## rhombohedral InGaZnO4 (R3m) with V substituting for 11.1% of the Zn (1.4×10²¹ dopants per cm³), ordered uncharged dopants in a crystal with separate gallium and zinc layers, r2SCAN-optimized lattice of the undoped material, spin-orbit effects ignored
LAK on r2SCAN geometries results
remark: not checked against measurements
theoretical band centre of the majority-spin V d impurity band in the band gap above the VBM: 1.93 eV
theoretical bottom edge of the V d level (majority spin) in the gap relative to the VBM: 1.92 eV
theoretical upper edge of the majority-spin vanadium d level in the band gap above the valence-band maximum: 1.94 eV
occupation of the in-gap V d level in the majority-spin channel: 100 %
PDOS weight on V of the majority-spin V-d in-gap state: 83 %